methylated amorphous SiO2 with 2.8 Si-CH3/nm² and 1.4 OH/nm² (model of SiOCH), bis(ethylcyclopentadienyl)ruthenium adsorbed on a full inhibitor layer of methanesulfonic acid (bound by MeSO3H + OH* → CH3SO3* + H2O; 0.7 per nm²), lateral cell area: 1.45 nm² by ωB97M-V//r2SCAN+rVV10 (remark: not checked against measurements; one patch of a glass that a learned potential made; the slab may have a lower form) => molecular adsorption energy (negative if bound) -0.76 eV